{"compound": "HfSeH2", "space_group": "R3m, rhombohedral", "method": "r2SCAN", "hole conductivity effective mass (directional harmonic mean) [m₀]": 0.780}
{"compound": "SnZrCl6", "space_group": "R-3, rhombohedral", "system": "in the unit cell of SnZrBr6", "method": "HSEsol", "remark": "without LO-TO splitting", "highest phonon wavenumber at q = 0 (without LO–TO splitting) [cm^-1]": 329}
{"compound": "zinc-blende cadmium sulfide", "system": "ε_[001] = +0.5%, uniaxial", "method": "LAK", "strain energy [meV/atom]": 0.023, "axial stress under uniaxial loading (tensile positive) [GPa]": 0.117}
{"compound": "Nb2GaAl3", "space_group": "R-3m, rhombohedral", "system": "at 9 GPa", "method": "r2SCAN", "cell length a [Å]": 5.034, "c [Å]": 12.13, "ρ [g/cm^3]": 6.299, "mean distance to the closest neighbouring atom [Å]": 2.636, "minimum distance from Al to its nearest neighbors [Å]": 2.489, "distance from Al to its farthest first-shell neighbor [Å]": 2.517}
{"compound": "Mn2AlGe", "space_group": "I4mm", "method": "OFR2", "calculated VBM–CBM gap [eV]": 0.00}
{"compound": "Ag2PdF3Br", "space_group": "Amm2, orthorhombic", "method": "OFR2", "me* [m₀]": 0.83}
{"compound": "MgZn2Ge3", "space_group": "Cmmm, orthorhombic", "method": "HSE06", "lowest zone-centre optic mode frequency (negative when imaginary) [cm^-1]": 49.80}
{"compound": "RbCaCO3F", "space_group": "P-6m2, hexagonal", "method": "vdW-DF3-opt2", "lowest zone-centre optic mode frequency (negative when imaginary) [cm^-1]": 57.39}
{"compound": "SbNbO4", "space_group": "Cmc21, orthorhombic", "system": "(001) in-plane biaxial strain of -1.6%", "method": "PBEsol", "remark": "without LO-TO splitting", "highest phonon wavenumber at q = 0 (without LO–TO splitting) [cm^-1]": 886}
{"compound": "InPbSb", "space_group": "P3m1, trigonal", "method": "PBEsol", "calculated VBM–CBM gap [eV]": 0.00}
{"compound": "Zn2SnSiAs2P2", "space_group": "P1, triclinic", "method": "HSE06", "E_form [eV atom⁻¹]": -0.29}
{"compound": "CuGePS", "space_group": "R3m, rhombohedral", "system": "applied [1-100]–[11-20] shear of +2.25%", "method": "LDA", "density of states N(E) averaged over approximately EF ± 0.2 eV [states/eV per atom]": 0.082}
{"compound": "Na2ThPbSeS3", "space_group": "Pm", "method": "PBEsol", "lowest zone-centre optic mode frequency (negative when imaginary) [cm^-1]": 42.56, "ε∞ (isotropic average)": 6.428, "isotropically averaged refractive index n(λ → ∞)": 2.535}
{"compound": "Mg3NSb", "space_group": "Pm-3m, cubic", "system": "at 2 GPa", "method": "optB88-vdW", "V/N [Å³/atom]": 16.6}
{"compound": "LuZrTi2P2", "space_group": "I4mm, tetragonal", "system": "(001) in-plane biaxial strain of +1.5%", "method": "MACE-MPA-0 (machine-learned potential)", "V/N [Å³/atom]": 17.6}
{"compound": "VCrNi8", "space_group": "P4/m, tetragonal", "method": "LDA", "V/N [Å³/atom]": 10.2}
{"compound": "MgLaAg2", "space_group": "Fm-3m", "method": "vdW-DF-cx", "density of states N(E) averaged over approximately EF ± 0.2 eV [states/eV per atom]": 0.883, "mean Fermi velocity ⟨vF⟩ [10⁵ m/s]": 4.137}
{"compound": "Ga3Al2N2P3", "space_group": "I-4m2, tetragonal", "method": "PBEsol", "G_Hill [GPa]": 61.70, "modulus of elasticity (Hill average) [GPa]": 156.6, "elastic constant C11 [GPa]": 211.1, "elastic constant C12 [GPa]": 50.77, "elastic constant C13 [GPa]": 85.90, "elastic constant C33 [GPa]": 151.8}
{"compound": "MnFeB2", "space_group": "Amm2, orthorhombic", "method": "HISS", "calculated VBM–CBM gap [eV]": 0.00}
{"compound": "Y3GaN", "space_group": "Pm-3m", "method": "PBEsol", "density of states N(E) averaged over approximately EF ± 0.2 eV [states/eV per atom]": 0.361, "G_Hill [GPa]": 71.08, "modulus of elasticity (Hill average) [GPa]": 171.2, "elastic constant C11 [GPa]": 208.3, "elastic constant C12 [GPa]": 40.50, "elastic constant C44 [GPa]": 63.63}
{"compound": "tetragonal potassium azide", "system": "ε_[100] = -3%, uniaxial", "method": "PBEsol", "strain energy [meV/atom]": 1.856, "axial stress under uniaxial loading (tensile positive) [GPa]": -1.228}
{"compound": "double perovskite barium indium tantalate", "method": "evGW0@r²SCAN", "calculated VBM–CBM gap [eV]": 6.34}
{"compound": "Ba2BiNbO6", "space_group": "R-3", "system": "+2% biaxial strain in the (0001) plane", "method": "r2SCAN", "cell length a [Å]": 6.217, "c [Å]": 14.45, "ρ [g/cm^3]": 6.927, "mean distance to the closest neighbouring atom [Å]": 2.198, "minimum distance from O to its nearest neighbors [Å]": 2.008, "distance from O to its farthest first-shell neighbor [Å]": 2.008}
{"compound": "Cs2YbCl4", "space_group": "I4/mmm, tetragonal", "method": "PBEsol", "V/N [Å³/atom]": 34.4}